## Si: the Si(001) surface with 1 N and 3 O added, structure 8e8a16
PBEsol results
energy difference ΔE with respect to the starting configuration: -4.87 eV